DFT results

At the hybrid DFT (HSE06) level, SnGe (No. 187) (ε_[0001] = -2%, uniaxial) shows a computed E$_{gap}$ of 0.0 eV. According to DFT (PBEsol), HfTaPt10 (C2/m) (remark: without LO-TO splitting) has an ω$_{max}$(Γ) of 187 cm-1. According to AFQMC, LiBiSSe (R3m) has a cohesive energy E$_{c}$ of 3.305 eV/atom. At the DFT (r2SCAN) level, GaB$_{5}$P$_{6}$ (No. 157) shows a mean atomic volume of 13 A^3/atom.